{"formula": "amorphous SiO2 with a surface OH density of 4.1 nm⁻²", "case": "O atom (in a molecule with no bond to the surface; bonded to C; accepting 2 H bonds from O) of intact adsorbed HCHO, coverage 0.69 per nm²", "xc": "HSE06 ΔSCF on r2SCAN+rVV10 geometries", "remark": "its lab check passed, but had no case like this; one small patch, and a learned potential made the glass; the surface is metastable, as it has a lower form; at best metastable, as a reacted form is lower; less sure, as electrons probably drifted into a level that the hole pulls down", "BE(O 1s) relative to E_vac of the surface prior to adsorption (single-line experimental calibration) [eV]": 539.69, "O 1s binding energy shift relative to the substrate peak [eV]": 1.52}